At the rev-vdW-DF2 level, Al(C2H5)2Cp adsorbed on Al-terminated Ni2Al3(10-11) (remark: an adsorbate's ring lies on the surface, and has nearly left its metal; some starts fell apart, so it may be short-lived) shows a ZPE change on adsorption of -0.07 eV, a Bader charge on the adsorbate (net) of -1.84 e, an adsorption-induced work function change at a coverage of one adsorbate per 1.93 nm² of -0.07 eV and a largest harmonic frequency of the adsorbed species of 3097 cm^-1.

According to rev-vdW-DF2, Al(CH$_3$)$_2$Br adsorbate on D0₂₃-type ZrAl$_3$(110), Al termination (remark: some starts fell apart, so it may be short-lived) has a ZPE change on adsorption of 0 eV, a Bader charge on the adsorbate (net) of -1.05 e, an adsorption-induced work function change at a coverage of one adsorbate per 1.47 nm² of 0.08 eV and a largest harmonic frequency of the adsorbed species of 3008 cm^-1.

According to rev-vdW-DF2, Al(C2H5)2(EtCp) adsorbed on Al/Ru-terminated RuAl(110) (remark: an adsorbate's ring lies on the surface, and has nearly left its metal) has a ZPE change on adsorption of -0.12 eV, a Bader charge on the adsorbate (net) of -0.30 e, an adsorption-induced work function change at a coverage of one adsorbate per 1.77 nm² of -0.81 eV and a largest harmonic frequency of the adsorbed species of 3068 cm^-1.

According to rev-vdW-DF2, SiI$_3$OCH$_3$ on the Si-terminated ZrSi$_2$(021) surface (axes c < a < b) has a ZPE change on adsorption of 0.01 eV, a Bader charge on the adsorbate (net) of -0.14 e, an adsorption-induced work function change at a coverage of one adsorbate per 0.92 nm² of -0.37 eV and a largest harmonic frequency of the adsorbed species of 3030 cm^-1.

According to rev-vdW-DF2, Al(CH3CH(CH2)CH3)2(Me-amd) adsorbed on Al/Cu-terminated θ-CuAl2(101) (Me-amd: N,N'-dimethylacetamidinate) has a ZPE change on adsorption of 0.03 eV, a Bader charge on the adsorbate (net) of -0.30 e, an adsorption-induced work function change at a coverage of one adsorbate per 1.88 nm² of -0.53 eV and a largest harmonic frequency of the adsorbed species of 3075 cm^-1.

At the rev-vdW-DF2 level, HCOOH adsorbed on Pt(111) shows a ZPE change on adsorption of 0 eV, a Bader charge on the adsorbate (net) of 0.06 e, an adsorption-induced work function change at a coverage of one adsorbate per 1.29 nm² of -0.60 eV and a largest harmonic frequency of the adsorbed species of 2997 cm^-1.

At the rev-vdW-DF2 level, adsorbed CH$_2$CO on Ni–Si-terminated NiSi(010) (lattice constants ordered b < a < c) shows a ZPE change on adsorption of 0.1 eV, a Bader charge on the adsorbate (net) of -1.47 e, an adsorption-induced work function change at a coverage of one adsorbate per 1.16 nm² of -0.16 eV and a largest harmonic frequency of the adsorbed species of 3129 cm^-1.

At the rev-vdW-DF2 level, SiF$_2$I$_2$/MoSi$_2$(110) (tetragonal phase, Mo/Si-terminated) shows a ZPE change on adsorption of -0.01 eV, a Bader charge on the adsorbate (net) of -0.69 e, an adsorption-induced work function change at a coverage of one adsorbate per 1.25 nm² of 0.52 eV and a largest harmonic frequency of the adsorbed species of 805 cm^-1.

At the rev-vdW-DF2 level, Al(N(CH3)2)2(EtCp) adsorbed on Al-terminated NiAl(100) (remark: an adsorbate's ring lies on the surface, and has nearly left its metal; some starts fell apart, so it may be short-lived) shows a ZPE change on adsorption of 0 eV, a Bader charge on the adsorbate (net) of -2.96 e, an adsorption-induced work function change at a coverage of one adsorbate per 1.49 nm² of -0.62 eV and a largest harmonic frequency of the adsorbed species of 3039 cm^-1.

At the rev-vdW-DF2 level, SiH$_4$ on Si-terminated HfSi(210) (b < c < a setting) shows a ZPE change on adsorption of 0.05 eV, a Bader charge on the adsorbate (net) of -0.58 e, an adsorption-induced work function change at a coverage of one adsorbate per 1.07 nm² of 0.20 eV and a largest harmonic frequency of the adsorbed species of 2121 cm^-1.